DFT results

PBEsol predicts that Li substituting for Fe in L12 Fe3Ga in Pm-3m (1 in 24) has a substitution energy of 0.4 eV. HSE06+D3(BJ) predicts that trigonal ordered SnS0.75Se0.5Te0.75 in P3m1, No. 156 has a density of states within about 0.4 eV of the Fermi level of 0.154 states/eV per atom. HSE06 gives a neutral Mn-on-Zr antisite defect in trigonal Hf3Zr3MnSn2 in P31m, No. 157 (supercell of 27 atoms) a density of states within about 0.4 eV of the Fermi level of 0.581 states/eV per atom, a spin polarisation near the Fermi level of 7.51 %, a net spin moment of the cell of 10.02 μB and a largest spin moment on one atom of 4.282 μB. PBEsol gives BaIrO3 in C2/c a density of states within about 0.4 eV of the Fermi level of 0.595 states/eV per atom. MACE-MPA-0 (machine-learned potential) predicts that Ag replacing Pd in orthorhombic MgPd2Au5 in Pbam, No. 55 (1/8 substitution) has a substitution energy of 0.4 eV. OFR2 predicts that In substituting for Si in Co2ZrSi2 in I4/mmm (1 in 10) has a density of states within about 0.4 eV of the Fermi level of 0.592 states/eV per atom. MS-PBEl predicts that orthorhombic MgRhIn2 in Cmcm, No. 63 (remark: doubtful: it includes the strain energy of another functional's geometry) has a formation energy of -0.4 eV per atom. r2SCAN predicts that monoclinic ordered Mg0.4Cd0.6S0.4Se0.6 (010) in Cm, No. 8 (4.2 Å thick film) has an ionization energy of 6.4 eV. PBEsol+DMFT gives V substituting for Cr in CrIr3 in Pm-3m (1 in 8) a largest lasting moment of a d shell in the paramagnet of 1.104 μB and a largest instantaneous moment of a d shell of 2.276 μB. r2SCAN predicts that macedonite (PbTiO3) has a lattice constant a of 3.869 Å, a lattice constant c of 4.355 Å, a density of 7.722 g/cm³, a mean distance to the nearest neighbour of 1.995 Å and a mean distance from Pb to its 8 nearest neighbours of 2.650 Å. Measurements on it find a = 3.905, c = 4.152 Å (tetragonal, 298 K) and a density of 7.94 g/cm³. WC gives trigonal Pt7ZnCu in P312, No. 149 (remark: doubtful: it includes the strain energy of another functional's geometry) an energy of mixing from Pt7Cu2 and Pt7Zn2 in the P-31m structure of -13.47 meV/atom. PBEsol predicts that the (110) surface of IrCoGe2 in P4/mmm (4.1 Å film) has a density of states within about 0.2 eV of the Fermi level of 0.950 states/eV per atom, a spin polarisation near the Fermi level of -42.08 % and a largest spin moment on one atom of 0.993 μB. r2SCAN predicts that monoclinic Ag2CuIn4 (100) in C2/m, No. 12 (11.9 Å thick film) has a surface energy of 0.8 J/m². HSE06 gives orthorhombic NiBi (100) in Cmcm, No. 63 (3.7 Å thick film) (remark: doubtful) a density of states within about 0.2 eV of the Fermi level of 0.352 states/eV per atom. PET-OMat-S (machine-learned potential) predicts that tetragonal Mg4Bi2N in I4/mmm, No. 139 (remark: without LO-TO splitting) has a highest zone-center phonon of 483 cm⁻¹. LDA predicts that an isolated sheet of HfTe5 (remark: doubtful) has an ionization energy of 5.1 eV.